Simulation summary

PET-OMAD-S (machine-learned potential) run on Sc3Hf2N4 in C2/m finished: arithmetic mean of the Voigt and Reuss shear moduli = 117.0 GPa, Young's modulus (Voigt–Reuss–Hill average) = 288.7 GPa, Hill-averaged Poisson ratio = 0.234, polycrystalline longitudinal sound velocity = 6.464 km/s, isotropic aggregate VS = 3.807 km/s, elastic-constant Debye temperature TD = 540.8 K